DFT results

When the reaction [C5H4N]* + Mo(cht)(CO)3 → [C5H4N]Mo(cht)(CO)2* + CO (Mo(cht)(CO)3 = tricarbonyl(cycloheptatriene)molybdenum) at a full inhibitor layer of pyridine (bound by pyridine → C5H4N* + ½ H2; 4.5 per nm²) on pristine TiN(100) (simulation cell cross-section 1.78 nm²) is calculated with optB88-vdW//r2SCAN+rVV10 (remark: not checked against measurements; from a constrained structure, not a true saddle; its electronic state is in doubt), the activation energy from the adsorbed state is 5.79 eV.
We ran optB88-vdW//r2SCAN+rVV10 on the reaction C4H9S* + H2O → Et2S + OH* at a full inhibitor layer of diethyl sulfide (bound by Et2S → C4H9S* + ½ H2; 2.7 per nm²) on bare Cu(111) surface (simulation cell cross-section 1.48 nm²) (remark: r2SCAN+rVV10 missed its lab check on layers' densities and losses) and found that its activation energy from the adsorbed state is 0.67 eV, its transition-state level, with the zero of energy at the separated reactants is 0.27 eV, its final-state energy with products adsorbed, relative to reactants at infinite separation is -0.86 eV, its reaction energy between isolated reactants and isolated products is 0.15 eV and its energy of desorption of the volatile product is 1.01 eV.